crystal & symmetry & system & method & remark & result \\
\hline
zinc-blende BeSe & F-43m & Sb substituting for Se, 1 in 27 & SCAN & doubtful & net spin moment of the cell 1 μB \\
MnNiTi2O6 & R3 & neutral Mn vacancy, 40-atom cell & r²SCAN+rVV10 & - & net spin moment of the cell 5 μB; largest spin moment on one atom 3.826 μB \\
rhombohedral scandium(III) telluride & R-3m, No. 166 & neutral vacant Sc site (Va_Sc), 35-atom cell & PBE+D3(BJ) & doubtful: the moment doesn't fit the electron count, so bands are partly filled on this k-mesh & net spin moment of the cell 0.694 μB; largest spin moment on one atom 0.089 μB \\
TiSSe & - & Fe substituting for Ti in a sheet, 8.33% Fe & PBEsol & - & net spin moment of the cell 2 μB; largest spin moment on one atom 1.366 μB \\
Ba2ZrSnO6 & P4/mmm & N substituting for O (next to 1 Sn and 1 Zr), 1 in 24 & r2SCAN & - & net spin moment of the cell 1 μB; largest spin moment on one atom 0.644 μB \\
In3Ga2As5 & Cm & neutral As vacancy (next to 3 Ga and 1 In), 30-atom cell & r2SCAN & doubtful: the moment doesn't fit the electron count, so bands are partly filled on this k-mesh & net spin moment of the cell 0.557 μB; largest spin moment on one atom 0.051 μB \\
Ba2HfZrO6 & P4/mmm & neutral Hf vacancy, 40-atom cell & LDA & doubtful: the moment doesn't fit the electron count, so bands are partly filled on this k-mesh & net spin moment of the cell 3.748 μB; largest spin moment on one atom 0.273 μB \\
cubic germanium nitride & I-43d, No. 220 & Ga at the Ge position (Ga_Ge), 1 in 12 & PBEsol & - & net spin moment of the cell 0.999 μB; largest spin moment on one atom 0.066 μB \\